DFT results

Calculations on the band of the Si-O stretch of O bonded to Mo and Si (mixed with the Mo-O stretch of O bonded to Mo and Si; one mode per cell) at the reacting site after the step MoO2Cl2 → MoO2Cl* + Cl* on bare Si(100), with buckled dimers (p(2×2)) (1.2 nm² cell) with rev-vdW-DF2 (remark: the product may have lower forms) yield a harmonic frequency of 730 cm⁻¹.